According to r2SCAN molecular dynamics, the recoil ejection of SiI from the surface of H-passivated Si(111) (one H per top-layer Si) after substitution of I for H at 7.8 nm⁻² (kick along the outward normal to the group SiI as a whole, which has 3 Si-Si bonds to the surface and whose Si lies 2.45 Å below the highest atom, 1.15 nm² cell at 0 K, one trajectory after a recoil of 29.07 eV, the departing fragment being the kicked atoms with any ligands that hung on them, less any that have broken away) has a surface-ward force on the departing fragment at 64.35 fs of 1.18 eV/Å, a surface-ward force on the departing fragment at 74.16 fs of 0.96 eV/Å, a surface-ward force on the departing fragment at 121.66 fs of 0.03 eV/Å and a surface-ward force on the departing fragment at 137.27 fs of -0.01 eV/Å.
According to r2SCAN ΔSCF on r2SCAN+rVV10 geometries, a Zn atom (bonded to 2 C, and to O and Hf of the surface) of intact adsorbed ZnMe2 on hydroxylated (-111) surface of monoclinic HfO2 with 2.3 terminal and 2.3 bridging OH groups per nm² (adsorbed at an areal density of 0.76/nm²) (remark: its lab check passed, but had no case like this; its calibration, in a metal, may not carry over) has a binding energy E_b of the zinc 2p3/2 level with respect to the vacuum level of the surface without adsorbates (calibrated to one measured line) of 1026.79 eV.
At the DFT-r2SCAN level, P on Se's site next to a vacancy of W in 2H-WSe2 (P63/mmc) (2H polytype, at the measured lattice, charge -1, Cs symmetry, atom: the defect's P, with 1 Se and 2 W as neighbours) (remark: the ground state's spin is unsure) shows an ω_E (stiffest axis, all other atoms clamped) of 372 cm^-1, an Einstein-oscillator wavenumber ν̃_E for one atom vibrating along its second-stiffest axis in an otherwise rigid lattice of 308 cm^-1 and an Einstein wavenumber along the softest principal axis (all other atoms fixed) of 180 cm^-1.
At the DFT-r2SCAN level, an O atom (bonded to 3 Ga; 3.68 Å from the defect) at an O vacancy (charge +2; the missing O was bonded to 3 Ga; nearest metals Ga at 1.4 Å, Ga at 2.0 Å, Ga at 2.3 Å, Ga at 2.7 Å and Ga at 3.3 Å) in amorphous Ga2O3 (remark: such values missed their lab check; a learned potential made the glass) shows an oxygen-17 quadrupolar coupling C_Q of 5.58 MHz and a η_Q of 0.22.
According to HSE06 on r2SCAN geometries, F-43m AlP with [Zn_Al] = 1.5×10²¹ cm⁻³ (6.25% of Al sites) (periodically repeated neutral dopants, lattice constants fixed at the undoped r2SCAN values, no SOC) (remark: not checked against measurements) has a free holes per dopant of 1 and a theoretical forbidden energy gap of the dopant-free host of 2.284 eV.
At the r2SCAN on HSE06 geometries level, the Ru_Si defect in 3C-SiC (F-43m, no. 216) (3C polytype, charge +1, spin 1/2, about D2d symmetry, nucleus: Si with 4 C at 1.88 to 1.92 Å, 3.11 Å from the atom with the most spin, mean of 4 alike) (remark: the isotropic part lacks core polarization) shows an isotropic ²⁹Si hyperfine parameter A_iso of -37.9 MHz and a silicon-29 dipolar hyperfine coupling constant (A∥ − A_iso)/2 of -4.70 MHz.
According to HSE06-D3(BJ)//r2SCAN+rVV10, the reaction O-H* + SiH3(NiPr2) → O-SiH3* + HNiPr2 (first ligand exchange) on GaN (0001) terminated by OH on 75% of the top Ga sites and H2O on the other 25% (1.05 nm² slab cell) (remark: not checked against measurements; the polar slab has an unscreened field) has a reactant adsorption energy (negative if bound) of -0.58 eV and a reaction energy at the most stable site found, from separated reactants to separated products of -0.79 eV.
According to r2SCAN-D4//ωB97X-D3(BJ), the gas-phase dissociation IrCp(vtms)(CO) → IrCp(vtms) + CO (vtms: vinyltrimethylsilane) (remark: not checked against measurements) has a BDE(0 K) of 2.54 eV.
At the rev-vdW-DF2 level, a 3-atom Ag cluster on monolayer MoSe2 (unreacted with the surface) (remark: the same calculation in r2SCAN+rVV10 missed its lab check; the program warned about an electronic state) shows a relative energy of the upright or heaped isomer with respect to the flat-lying isomer of -0.23 eV.
At the CCSD(T)//PBE0-D3(BJ) level, the gas-phase reaction IrHBr2 → IrBr + HBr (remark: not checked against measurements; the saddle lies below the separated products; the program warned about an electronic state) shows a ΔH^‡(298 K), single step of 151.3 kJ mol⁻¹.
At the HSE06 on r2SCAN geometries level, an In atom (neighbours O at 2.18, 2.19, 2.20, 2.25 and 2.28 Å; H at 2.06 Å; nearest metal Zn at 2.90 Å; 2.06 Å from the defect) at an O vacancy holding one H (charge 0; as H on metal; the missing O was bonded to 2 In and 2 Zn; nearest metals Zn at 1.9 Å, In at 2.0 Å, In at 2.0 Å, Zn at 2.3 Å and Zn at 3.1 Å) in amorphous 5:1:6 indium-gallium-zinc oxide (remark: a learned potential made the glass; it may ionize in a larger cell; this form is never the stable one in HSE06) shows a s-orbital spin population in the atom's PAW sphere of 0.006 electrons, a l = 1 projected spin population in the atom's PAW augmentation sphere of 0.008 electrons and a d component of the site-projected spin magnetisation (PAW sphere) of 0.003 electrons.
At the r2SCAN-D4//ωB97X-D3(BJ) level, the gas-phase addition MoO2Br2 + HCOOH → MoO(HCOO)(OH)Br2 (remark: not checked against measurements) shows an activation enthalpy at 298 K relative to the separated reactants on the singlet surface of -1.5 kJ mol⁻¹.
At the ωB97M-V/C-PCM//B3LYP-D4 level, the aqueous oxidation of the Si-Ge bond of SiH2-Ge on an edge of a ten-atom cage cut from silicon and capped with H, as on a (100) face, with Si elsewhere (a cluster model of SiGe) by peracetic acid (extra explicit H2O: 3, etchant: 1 mol/L, mechanism: one-step oxidation) (remark: this method missed its lab check; the change with temperature is unreliable; a structure keeps a stray imaginary mode; ωB97M-V's barriers for Ge and SiGe are far above those from measured etch rates) shows a log10(k_Eyring/s⁻¹) per bond at 80 °C with 1 mol/L etchant of -8.4.
At the r2SCAN+rVV10 with HSE06 band edges level, Si on Se's site in Ge4Se3S (P-1) (an ordered alloy, on the 2i site with 3 Ge neighbours at a mean 2.57 Å, with the pure elements as reservoirs) (remark: not checked against measurements) shows a defect formation energy with E_F halfway between the VBM and CBM of 2.22 eV and a thermodynamically stable charge state at E_F = E_VBM + E_g/2 of -2 e.
According to HSE06 on r2SCAN geometries, an In atom (with a share of the trapped electrons; neighbours O at 2.15, 2.25, 2.27 and 2.55 Å; nearest metal Zn at 2.73 Å; 1.64 Å from the defect) at an O vacancy with one H 3.6 Å away (charge -1; as H on metal; the missing O was bonded to 4 Zn; the metals nearest to the vacant site are Zn at 1.6 Å, In at 1.6 Å, Zn at 1.9 Å, Zn at 3.3 Å and Zn at 3.5 Å) in amorphous 1:3:6 indium-gallium-zinc oxide (remark: such values missed their lab check, which had only other elements; a learned potential made the glass; metals trap two of the electrons, and in HSE06 such forms are almost never as stable as charge +1) has a ¹¹⁵In NQCC (C_Q) of -319 MHz and a η_Q of 0.23.
According to DFT-PBEsol, the band of the Si-N stretch of NH2 bonded to Si (mixed with the motion of the slab's own bonds; 5 modes per cell) at the reacting site before the step Ru(dmbd)(CO)3 → Ru(dmbd)(CO)2* + CO (dmbd = 2,3-dimethylbutadiene) on β-Si3N4(0001) functionalized with NH2 at 6.0/nm² and NH at 6.0/nm² (lateral cell size 1.5 nm²) (remark: not checked against measurements; rough, from few k-points) has an absolute IR intensity A per cell (E ∥ surface, both directions summed) of 370 km/mol.
According to rev-vdW-DF2, the reaction SiCH3* + H* → CH4* + Si* on Si/Ti-terminated Ti5Si3(0001) (remark: this method missed its lab check; the program warned about an electronic state; a stray imaginary mode, so a lower structure may lie near; a lower path, on which other bonds change too, may exist; a much lower path may exist) has an activation energy E_a (reference: reactants adsorbed separately) of 3.90 eV.
At the r2SCAN + T-matrix and Boltzmann transport level, the Cu_Zn defect in B4 ZnO (charge state +1, 2 unpaired electrons, free-carrier scattering neglected, defect concentration 1 × 10²⁰ cm⁻³, directionally averaged) (remark: this method missed its lab check on dopants that give free carriers; the defect's scattering is probably a little low; leaves out scattering by the defect's spin or reorientation; the change in the bonds probably reaches beyond the atoms calculated; sensitive to a small gap between the defect's levels) shows a lattice thermal conductivity κ_L at 300 K for a boundary mean free path of 20 nm of 10.0 W/(m·K), a lattice thermal conductivity κ_L at 300 K for a boundary mean free path of 100 nm of 18.9 W/(m·K) and a lattice thermal conductivity κ_L at 300 K for a boundary mean free path of 1000 nm of 29.6 W/(m·K).
At the DFT-HSE06 level, the F_O–V_O complex in tetragonal ZrSiO4 (I4_1/amd, no. 141) (charge -2, spin 1/2, about Cs symmetry, nucleus: Si with 4 O at 1.63 to 1.67 Å, 2.8 Å from the atom with the most spin) (remark: the isotropic part lacks core polarization) shows an isotropic ²⁹Si hyperfine parameter A_iso of 3.94 MHz and a silicon-29 dipolar hyperfine coupling constant (A∥ − A_iso)/2 of 0.60 MHz.
According to rev-vdW-DF2, an ordered monolayer of the amine C8H19N (R-NH2 → RNH2*, R = octyl) on pristine Re(0001) (areal density 5.08 nm⁻², 1-molecule supercell) (remark: this kind of calculation missed its lab check; such changes were mostly too negative) has a work-function modification Δϕ due to the coating of -3.07 eV.
At the PBEsol on rescaled r2SCAN geometries level, a free-standing 1.06 nm thick (100) film of TiN (Fm-3m) (5 atomic layers, with 5.6 H atoms/nm² adsorbed in an ordered layer on the top face) shows a N(E_F) per atom of the conductor of 0.402 states/(eV atom).
According to HISS, a W vacancy near the interface of amorphous Al2O3 on monolayer WSe2 (3.2 Å into the monolayer WSe2 from interface 2, at a site bonded to 6 Se) (remark: one site in one model; the carrier is trapped on other atoms nearby; the same calculation in HSE06 missed its lab check) has a (0/-1) charge transition level above the VBM of monolayer WSe2 of 0.47 eV.
According to DFT-HSE06, the W_Hf–V_Zr complex in HfZrO4 (Pc, no. 7) (polar orthorhombic phase, Hf and Zr in alternate (001) planes, charge -3, spin 1/2, about C1 symmetry, nucleus: W with 7 O at 1.77 to 2.50 Å, part of the defect and with the most spin) (remark: transition-metal guests' couplings missed their lab check; much of the isotropic part may be the PAW potential's error; the PAW potential made test molecules' isotropic parts too large; the orbital term is left out, and may be large; the isotropic part lacks core polarization; in a test radical the isotropic part was over 25% off the all-electron value) has a ¹⁸³W isotropic hyperfine coupling constant of -162 MHz.
At the r2SCAN on HSE06 geometries level, the Mg_Al–S_N complex in w-AlN (charge +1, spin 1/2, about Cs symmetry, nucleus: Al with 4 N at 1.87 to 1.90 Å, 4.63 Å from the atom with the most spin, mean of 2 alike) (remark: the isotropic part lacks core polarization) shows an isotropic ²⁷Al HFCC of -2.07 MHz and an axial part b of the aluminum-27 hyperfine interaction (A∥ = A_iso + 2b) of 1.18 MHz.
According to DFT-HSE06, interstitial H (charge 0; as H on metal; nearest metals Zn at 1.8 Å, Zn at 1.8 Å, Zn at 2.6 Å, Zn at 2.7 Å and Zn at 3.1 Å) in amorphous Ga-Zn-O with Ga:Zn = 1:5 (remark: not checked against measurements; a learned potential made the glass; the structure isn't a minimum in HSE06) has an E(q) − ½[E(q−1) + E(q+1)], positive when this form is never stable, hydride only at -1 of 2.25 eV.
At the DFT-r2SCAN level, a Zn atom (neighbours O at 1.95, 1.95 and 2.01 Å; H at 1.60 Å; nearest metal Zn at 2.67 Å; 1.6 Å from the defect) at an O vacancy holding one H (charge -1; as H on metal; the missing O was bonded to 4 Zn; nearest metals Zn at 1.7 Å, Zn at 1.7 Å, Zn at 1.9 Å, Zn at 2.3 Å and Zn at 3.2 Å) in amorphous In-Zn-O with In:Zn = 1:2 (remark: such values missed their lab check; a learned potential made the glass; it may ionize in a larger cell; metals trap two of the electrons, and in HSE06 such forms are almost never as stable as charge +1; the sign means little, as η is near 1) shows a ⁶⁷Zn NQCC (C_Q) of 18.1 MHz and a η_Q of 0.89.
According to PBE0-D3(BJ)//ωB97X-D3(BJ), the gas-phase protolysis TaCl5 + CH3SH → Ta(CH3S)Cl4 + HCl (remark: the same calculation in ωB97M-V missed its lab check on activation energies; the saddle lies below the separated products) has an activation enthalpy at 298 K relative to the separated reactants on the singlet surface of 5.5 kJ mol⁻¹.
According to HSE06 on r2SCAN geometries, a Zn atom (bonded to 5 O; 3.61 Å from the defect) at an O vacancy holding one H (charge +1; as H on metal; the missing O was bonded to 1 Ga and 2 Zn; nearest metals Ga at 1.7 Å, Zn at 1.9 Å, Zn at 3.3 Å, Zn at 3.3 Å and Ga at 3.3 Å) in amorphous Ga-Zn oxide (Ga:Zn = 1:2) (remark: such values missed their lab check; a learned potential made the glass) has a ⁶⁷Zn NQCC (C_Q) of 10.8 MHz.
At the RPBE on rescaled PBEsol geometries level, cleavage through a sheet of Ir on Co sites in the (0001) plane of Co (P63/mmc) (4.78 Ir per nm² or 1 per 4 primitive cells of the plane, neutral cell, cut between atomic planes 1.98 Å apart) (remark: not checked against measurements) shows a change in rigid work of separation per Ir atom relative to the pure crystal of -0.19 eV, a rigid-block cohesive strength estimated at the separation of maximum traction in PBEsol of 28.8 GPa and an estimated change in peak cohesive stress (σ_max − σ_max,pure)/σ_max,pure at the PBEsol peak-traction opening of -0.3 %.
According to optB88-vdW//rev-vdW-DF2, the reaction CF3C(O)CO* → CC(CF3)O* + O* on Ir(100) (remark: the same calculation in rev-vdW-DF2 missed its lab check) has a reaction barrier measured from the adsorbed reactant of 0.95 eV.
At the DFT-r2SCAN level, an O atom (bonded to 2 In and 2 Zn; 3.92 Å from the defect) at interstitial H (charge -1; as a hydroxyl; nearest metals Zn at 2.4 Å, Zn at 2.6 Å, In at 2.7 Å, In at 2.8 Å and In at 2.8 Å) in amorphous In-Zn-O with In:Zn = 2:1 (remark: not checked against measurements; a learned potential made the glass; it may ionize in a larger cell; metals trap two of the electrons, and in HSE06 such forms are almost never as stable as charge +1; without the cell's charged background, about 0.2 eV higher per unit of positive charge; with the core hole its sign may differ) shows an initial-state oxygen 1s core-electron binding energy minus its mean value in the film without defects of -0.65 eV and an initial-state chemical shift of the O 1s XPS binding energy from the same atom's defect-free value of -0.42 eV.
According to HSE06 on r2SCAN geometries, an O atom (bonded to 4 In; 3.17 Å from the defect) at interstitial H (charge -1; as H on metal; nearest metals In at 1.8 Å, In at 2.2 Å, Ga at 3.0 Å, Zn at 3.6 Å and In at 3.7 Å) in amorphous In-Ga-Zn oxide (In:Ga:Zn = 3:2:1) (remark: such values missed their lab check; a learned potential made the glass; usually not the lowest form at this charge; includes a lasting rearrangement of the glass) has an oxygen-17 quadrupolar coupling C_Q of -3.25 MHz.